[r2SCAN] ScNiC2 in No. 129: mean atomic volume = 10 Å³/atom